Task: estimate the HSE06 result for orthorhombic Ba1 La2 Te4 (Pnma, orthorhombic).
Answer: calculated band gap 1.48 eV